First-principles data

formula & space group & system & method & vacuum work function [eV] \\
\hline
Ba2Au & Fd-3m & (001) surface, 9.9 Å film & DFT (r2SCAN) & 2.40 \\
Hf$_{2}$RuSi$_{2}$ (hafnium ruthenium silicide) & #12 & (010) surface, t$_{film}$ = 8.0 Å & HISS & 4.47 \\
BaRhPt2Ga4 & R-3m & (10-10) surface, 3.7 Å film & r2SCAN+SOC & 3.83 \\
intermetallic Pt$_{3}$Ag$_{2}$ & #166 & (10-11) surface, t$_{film}$ = 4.8 Å & DFT (PBEsol) & 5.33 \\
intermetallic Sc$_{4}$Pd$_{2}$CuIn & #166 & (10-10) surface, t$_{film}$ = 6.8 Å & DFT (PBEsol) & 3.51 \\
intermetallic Nb$_{4}$VIr$_{5}$ & #123 & (110) surface, t$_{film}$ = 4.0 Å & DFT (r2SCAN) & 4.42 \\
intermetallic Ba$_{3}$MgAg$_{2}$ & #123 & (110) surface, t$_{film}$ = 11.4 Å & hybrid DFT (HSE06) & 2.34 \\
intermetallic Ti$_{2}$TaCo$_{3}$ & #123 & (101) surface, t$_{film}$ = 5.5 Å & DFT (PBEsol) & 3.98 \\